| formula | case | functional | remark | Hirshfeld partial charge on molybdenum [e] | least positive Hirshfeld partial charge among the chlorine atoms [e] | maximum Cl partial atomic charge (Hirshfeld) [e] | Hirshfeld N<sub>α</sub> − N<sub>β</sub> for the Mo atom | lowest Hirshfeld spin population among the chlorine atoms | maximum Hirshfeld spin population ρ<sub>s</sub>(Cl) |
|---|---|---|---|---|---|---|---|---|---|
| gaseous MoCl5(hmds)⁺ | doublet, rearranged, cation of: (bis(trimethylsilyl)amido)pentachloromolybdenum | ωB97X-D3(BJ) | the ion is at best metastable | 0.69 | -0.10 | 0.13 | 0.80 | 0.00 | 0.10 |